First-principles data

## MoCl(CO)⁺ + Cl + 2e⁻ channel in electron ionization of gaseous MoCl2(CO)
B2GP-PLYP-D3(BJ)//ωB97X-D3(BJ) results
remark: not checked against measurements; a ground state's spin is unsure
reaction threshold energy from thermochemistry at 0 K: 11.53 eV

## vacuum-separated HfO2 (-111) slab containing 6 cation layers and constructed from the monoclinic structure (space group P21/c), clean surfaces, 2 Al substituting for Hf and 1 O vacancy per 44 Å² cell, dopants in the subsurface (second) cation layer
one-shot HSE06 on r2SCAN+rVV10 orbitals and geometries results
remark: not checked against measurements; the k-mesh can miss a band edge
ionization potential (IP) at the face nearest the dopants: 7.32 eV
ionization energy at the surface far from the dopants: 7.59 eV
χ (dopant-side surface): 1.79 eV
E_EA at the face opposite the dopant side: 2.06 eV
calculated band gap (counting any surface states): 5.53 eV

## breaking of the zinc–oxygen bond by aqueous OH⁻ in the Zn(OH)(H2O)2–OIn(OH)2(H2O) cluster model of indium, gallium, zinc or tin oxide (for example IGZO or ITO), 3 additional explicit water molecules, 1 M etchant, hydrolysis
ωB97M-V/SMD//B3LYP-D4 results
remark: this method missed its lab check; the metal has fewer neighbors than in many solids, so may react far more easily than its film; the metal may hold too few waters; ωB97M-V's barriers on metals are below measured ones; forms with a further bridge, which can be much lower, were left out
Gibbs free energy of activation ΔG‡ at 25 °C for the greatest climb from the reactants or any previously reached minimum: 47.8 kJ mol⁻¹
log10 of the per-bond transition state theory rate in s⁻¹ at 25 °C in 1 M etchant: 4.4

## the aqueous conversion of [In(C7H6N2)(OH)(H2O)4]²⁺ (octahedral, singlet, ligand bound by 1 ring N, protonated at ring N) to [In(C7H6N2)(OH)(H2O)5]²⁺ (pentagonal bipyramidal, singlet, ligand bound by 1 ring N, protonated at ring N), balanced by liquid water; ligand, in any protonation state: benzimidazole
LC-ωPBE-D3(BJ)/SMD//B3LYP-D4 with no outer waters results
remark: not checked against measurements
standard Gibbs energy difference (products − reactants) at 25 °C: 24.5 kJ mol⁻¹

## Co at the Σ13 (510) symmetric tilt grain boundary about [001] in fcc Cu, 1 solute atom per 0.98 nm²
RPBE results
remark: only its sign in r2SCAN was checked against measurements
effect of solute on work of separation, per solute atom, Rice-Wang (positive = cohesion-enhancing, negative = embrittling), ground-state solute site on either fracture surface: -0.12 eV

## baddeleyite (ZrO2), Be_Zr, charge -2, atom: O with 3 Zr at 2.06 to 2.15 Å, 2.4 Å from the defect
HSE06 ΔSCF on r2SCAN geometries results
remark: such values missed their lab check
O 1s XPS chemical shift vs. the equivalent site in the defect-free crystal: -1.06 eV
O 1s core-level binding energy shift relative to the average over O sites in the perfect crystal: -0.81 eV

## titanium segregated at the Ru(0001)∥O-terminated α-quartz SiO2(0001) coincidence interface, energetically preferred interstitial site, solute coverage of one atom per 0.82 nm², surface unit cells matched 13:4, relative rotation 13.9°, -0.9% and -0.9% strain on SiO2
r²SCAN results
remark: not checked against measurements; an idealized interface, with no sites tried inside the SiO2; an atom of the other material was displaced
solute segregation energy, referenced to a substitutional site in bulk Ru (negative values favour segregation): -3.35 eV

## w-Al0.917Gd0.083N with a 180° domain wall on (10-10), zigzag IDB*, single disorder realization, 216 sites
PBEsol on r2SCAN+rVV10 geometries results
remark: not checked against measurements
domain wall energy per unit area: 183 mJ/m²
mean domain-wall motion barrier (rigid planar wall, one step): 490 mJ/m²

## tetragonal P42/nmc ZrO2 with Sn substituting 25% of the cations, fully relaxed Zr24Sn8O64 supercell, one special quasi-random structure
DFT-LDA results
remark: the same calculation in r2SCAN+rVV10 missed its lab check; linear only in small fields
average low-frequency dielectric constant at constant strain: 57.2
smallest principal value of ε_r^S (static): 20.2
intermediate principal value of the clamped static dielectric tensor: 71.3
largest principal static ε_r at constant strain: 80.2

## unimolecular decomposition of AsOBr3(g) to AsBr3(g) and O(g)
PBE0-D3(BJ)//ωB97X-D3(BJ) results
remark: not checked against measurements
BDE at 0 K: 2.92 eV

## bare W(110), reaction HfCp(OMe)3 → C8H13HfO3* + H* (by C-H scission; HfCp(OMe)3 = (cyclopentadienyl)trimethoxohafnium) at a full inhibitor layer of acetic acid (bound by AcOH → C2H3O2* + ½ H2; 7.4 per nm²), less one molecule per cell,, 1.48 nm² cell
optB88-vdW//r2SCAN+rVV10 results
remark: not checked against measurements; other bonds change too
reaction energy with the products still adsorbed, referenced to the separated reactants: -0.39 eV

## the aqueous equilibrium [Ni(H2O)6]²⁺ + HO2⁻ ⇌ [Ni(HO2)(H2O)5]⁺ + H2O, ligand, in any protonation state: peroxide
PBE0-D3(BJ)/SMD//B3LYP-D4 with 12 explicit outer waters results
remark: the same calculation in ωB97M-V/SMD missed its lab check; the method's mean absolute error on like measurements is 2.2 log units
lg K for complex formation at 25 °C: 5.6

## cyclo[C(C(CH3)2)CHCHC(CH3)CHCH]_ad → cyclo[C(C(CH2)(CH3))CHCHC(CH3)CHCH]_ad + H_ad on the (10-11) surface of Ru
r2SCAN+rVV10//rev-vdW-DF2 results
remark: not checked against measurements
energy of reaction with all species adsorbed separately: -0.76 eV

## 4H-SiC, C_i-Ti_Si associate, 4H polytype, charge 0, Cs symmetry, local vibrational mode: the highest of 3, mainly a stretch of C-C
r²SCAN results
fraction of the mode's kinetic energy localized on the defect's C atom: 0.57
fractional contribution to the mode kinetic energy from one C neighbor 1.34 Å from the defect's C: 0.41
polar angle θ of the displacement relative to c (defect C): 82 deg

## (101) surface of α-cristobalite SiO2 with 4.9 Q³ silanols/nm², gain peak (mostly the O-H stretch of hydrogen-bonded OH bonded to Si) in the infrared difference spectrum (after less before, reacting groups only, field normal to the surface, 20 cm-1 line width) of the step O-HfCl3* + NH3 → O-HfCl2(NH2)* + HCl (earlier: HfCl4 binds at O-H and loses Cl as HCl), 1.6 nm² supercell
r2SCAN+rVV10 results
remark: such values missed their lab check in r2SCAN+rVV10; the product may have lower forms
harmonic frequency: 3100 1/cm

## amorphous indium gallium zinc oxide with an atomic ratio of In:Ga:Zn = 2:1:3, O atom (bonded to 1 In and 3 Zn; to 3 Zn without the defect; 3.84 Å from the defect) at an O vacancy holding one H (charge -1; as H on metal; the missing O was bonded to 1 In, 1 Ga and 2 Zn; nearest metals In at 1.9 Å, Ga at 1.9 Å, Zn at 2.4 Å, Zn at 2.4 Å and Zn at 3.4 Å)
HSE06 on r2SCAN geometries results
remark: such values missed their lab check; a learned potential made the glass; it may ionize in a larger cell; metals trap two of the electrons, and in HSE06 such forms are almost never as stable as charge +1
¹⁷O quadrupole coupling C_Q (eQV_zz/h): -2.87 MHz

## beta-Ga2O3 (C2/m), N on O's site, threefold (two tetrahedral Ga neighbors) O site, charge -1, no free-carrier scattering, 1e20 defects/cm³
PBEsol (partly with r2SCAN force constants) + T-matrix and Boltzmann transport results
remark: the same calculation in r2SCAN missed its lab check on dopants that give free carriers; the defect's scattering is probably a little low; the longest shear waves are probably too slow
average phonon-defect scattering rate at 1 THz due to force-constant changes only: 0.052 ns⁻¹

## wurtzite-structure AlN containing 16.7 at.% indium and 16.7 at.% gadolinium relative to total cations, fully relaxed Al32In8Gd8N48 supercell, one special quasi-random structure
GGA-PBEsol results
remark: the same calculation in r2SCAN+rVV10 missed its lab check
piezoelectric coupling coefficient k_t^2: 7.7 %

## isolated slab with 8 metal-atom layers built from bulk ferroelectric Pca21 Hf0.5Zr0.5O2 in the (011) orientation, c as the polar axis, Hf layers alternating with Zr layers, each surface carrying 1 adsorbed HCl per 37 Å²
r2SCAN+rVV10 results
remark: not checked against measurements; it may have no barrier to the lower form; sensitive to the arrangement of H; only metastable
vacuum level of the positively polarized surface relative to the negatively polarized surface: -2.61 eV

## amorphous indium gallium zinc oxide with an atomic ratio of In:Ga:Zn = 2:1:1, O atom (bonded to 3 In; 2.85 Å from the defect) at an O vacancy holding one H (charge +1; as H on metal; the missing O was bonded to 3 In and 1 Zn; nearest metals Zn at 1.9 Å, In at 2.2 Å, In at 2.4 Å, In at 2.6 Å and In at 3.5 Å)
r²SCAN results
remark: such values missed their lab check; a learned potential made the glass
¹⁷O quadrupole coupling C_Q (eQV_zz/h): 4.97 MHz
quadrupolar asymmetry: 0.17

## monoclinic (P21/c) ZrO2 with Mg on 6.25% of the cation sites and compensating vacancies on 3.12% of the O sites, clamped to the polar phase's (111) plane at +2% biaxial strain, in its own lowest orientation, one quasi-random Zr30Mg2O62 cell
r2SCAN+rVV10 results
theoretical density: 5.771 g/cm³
effective IR-active phonon frequency: 333 1/cm

## amorphous indium gallium zinc oxide with an atomic ratio of In:Ga:Zn = 4:2:3, O atom (bonded to 2 In and 1 Zn; 2.88 Å from the defect) at interstitial H (charge -1; as a hydroxyl; nearest metals Zn at 2.6 Å, In at 2.6 Å, In at 2.7 Å, Ga at 2.8 Å and Ga at 3.1 Å)
r²SCAN results
remark: not checked against measurements; a learned potential made the glass; it may ionize in a larger cell; metals trap two of the electrons, and in HSE06 such forms are almost never as stable as charge +1; without the cell's charged background, about 0.2 eV higher per unit of positive charge; with the core hole its sign may differ
initial-state oxygen 1s core-electron binding energy minus its mean value in the film without defects: -0.40 eV
initial-state ΔBE(O 1s) vs. the same atom without the defect: -0.28 eV

## Ru/Ti(0001) (single adatom, 3% biaxial compression)
r2SCAN+rVV10 results
remark: not checked against measurements; probably depends on the cell's size; the clean slab's structure differs between functionals
ΔE_hop, easy direction: 0.242 eV

## free pair of neutral silver and tantalum atoms, zero of energy at infinitely separated atoms, lowest electronic state obtained
scalar-relativistic LDA results
remark: not checked against measurements
interaction energy at a separation of 0.9 Å: 394.3 eV
interaction energy at a separation of 1 Å: 239.6 eV